Simulation summary

crystal  space group  theory  remark  bulk-to-shear modulus ratio  longitudinal acoustic velocity [km s⁻¹]  transverse elastic wave velocity v$_t$ [km s⁻¹]  average sound velocity [km s⁻¹]  Debye temperature (Θ$_D$) [K]  minimum phonon thermal conductivity [W m-1 K-1]  lab value
Y$_2$BiGaS$_6$  P2$_1$/m, No. 11  r²SCAN+rVV10  -  1.86  3.84  2.15  2.39  243  0.53  -
anti-Th3P4-type La$_4$Bi$_3$  -  r²SCAN+rVV10  metallic, and in good metals electrons carry most of the heat  1.84  3.36  1.88  2.10  192  0.38  -
MoO$_3$ (molybdic oxide)  R3c, No. 161  r2SCAN  -  1.34  3.91  2.39  2.64  330  0.85  MoO3 (Pnma): Debye temperature = 340 K (calorimetric, specific heat)
Ba$_2$PtIn$_2$  C2/m, No. 12  r2SCAN  metallic, and in good metals electrons carry most of the heat  2.57  2.65  1.34  1.50  140  0.29  -
Ag3GeF6  Pnnm  r2SCAN  metallic, and in good metals electrons carry most of the heat  5.17  3.44  1.35  1.53  190  0.60  -
LaRuAsN  P4/nmm, No. 129  r2SCAN  metallic, and in good metals electrons carry most of the heat  1.96  5.74  3.16  3.53  406  1.0  -
La$_5$In$_2$Ge  Pbam, No. 55  r2SCAN  metallic, and in good metals electrons carry most of the heat  2.04  3.32  1.81  2.02  190  0.38  -
Zr$_{13}$Fe$_2$  P$\bar{1}$, No. 2  r2SCAN  metallic, and in good metals electrons carry most of the heat  2.59  4.57  2.31  2.59  277  0.66  -
ScCuAuAl  F-43m  r2SCAN  metallic, and in good metals electrons carry most of the heat  3.64  4.47  2.01  2.26  267  0.74  -
Ba2ZnBiAs  Cmc21  r²SCAN+rVV10  -  1.94  3.19  1.76  1.97  181  0.36  -
Ba$_2$La$_4$Bi$_3$N$_2$  I4/mmm, No. 139  r²SCAN+rVV10  metallic, and in good metals electrons carry most of the heat  1.94  3.53  1.95  2.17  204  0.41  -
La$_2$Cu$_4$Ga$_3$Al  P$\bar{4}$m2, No. 115  r2SCAN  metallic, and in good metals electrons carry most of the heat  2.33  4.58  2.39  2.68  302  0.75  -